Simulation summary

Within r2SCAN on HSE06 geometries, an Al(Zr)-Cl(O) pair in monoclinic zirconium oxide in P2₁/c, no. 14 (charge -1, spin 1/2, on the O site with 3 Zr at a mean 2.09 Å, about C1 symmetry, nucleus: Cl with 1 Al at 2.33 Å and 2 Zr at 2.52 to 2.53 Å, part of the defect, 2.52 Å from the atom with the most spin) is found to have a ³⁵Cl quadrupole coupling constant of -14.9 MHz and an atomic spin population (Voronoi partitioning) of 0.009 electrons.